Calculated properties

gas-phase reaction SiCl3(StBu) → SiCl3(SH) + Me2C=CH2
functional: transition-state theory on ωB97M(2)//PBE0-D3(BJ)
remark: not checked against measurements
log10 of the high-pressure-limit rate constant in s⁻¹ at 200 °C: -6.9
log10 of the high-pressure-limit rate constant in s⁻¹ at 300 °C: -3.2
log10 of the high-pressure-limit rate constant in s⁻¹ at 400 °C: -0.6

the gas-phase reaction SiH3(CH2SiMe3) → SiH2 + SiMe4
functional: transition-state theory on CCSD(T)//PBE0-D3(BJ)
remark: not checked against measurements
log10 of the high-pressure-limit rate constant in s⁻¹ at 200 °C: -18.9
log10 of the high-pressure-limit rate constant in s⁻¹ at 300 °C: -13.3
log10 of the high-pressure-limit rate constant in s⁻¹ at 400 °C: -9.3

gas-phase reaction GeH3(iPr) → GeH2 + C3H8
functional: transition-state theory on r2SCAN-D4//PBE0-D3(BJ)
remark: not checked against measurements
log10 of the high-pressure-limit rate constant in s⁻¹ at 200 °C: -11.5
log10 of the high-pressure-limit rate constant in s⁻¹ at 300 °C: -7.1
log10 of the high-pressure-limit rate constant in s⁻¹ at 400 °C: -4.0

the gas-phase reaction Hf(NiPr2)(OMe)3 → HfH(OMe)3 + iPrN=CMe2
functional: transition-state theory on CCSD(T)//PBE0-D3(BJ)
remark: not checked against measurements; the saddle lies below the separated products
log10 of the high-pressure-limit rate constant in s⁻¹ at 200 °C: -6.2
log10 of the high-pressure-limit rate constant in s⁻¹ at 300 °C: -2.8
log10 of the high-pressure-limit rate constant in s⁻¹ at 400 °C: -0.4